compound  case  method  remark  result
interstitial H near the interface of SiO2 on Si(001)  0.6 Å into the amorphous SiO2 from interface 1, bonded to 2 Si at charge +1, bonded to 1 Si at charge -1  r2SCAN  one site in one model; its depth differs with its charge; the same calculation in HSE06 missed its lab check  transition level above valence band of Si (+1/-1) 0.60 eV
O_i near the interfaces of HfO2 with a SiO2 interlayer on Si(001)  0.1 Å into the amorphous SiO2 from interface 2, the first interface of SiO2 with HfO2, bonded to 1 Hf + 1 O + 1 Si at charge 0, bonded to 1 Hf + 1 Si at charge -2  HSE06  one site in one model; one charge is only metastable; the defect moves or rebonds away from this site; its depth differs with its charge; this method missed its lab check  transition level above valence band of Si (-1/-2) -2.54 eV; transition level below conduction band of Si (-1/-2) 3.67 eV; transition level above valence band of amorphous SiO2 (-1/-2) 0.97 eV; transition level below conduction band of amorphous SiO2 (-1/-2) 6.51 eV; transition level above valence band of amorphous HfO2 (-1/-2) 0.65 eV; transition level below conduction band of amorphous HfO2 (-1/-2) 4.90 eV
V_O + F near the Si4O5N2/Si(001) interface  0.6 Å from interface 2 on the Si side  r2SCAN  one site in one model; the same calculation in HSE06 missed its lab check  transition level above valence band of Si (+1/0) 0.24 eV; transition level above valence band of Si (0/-1) 0.67 eV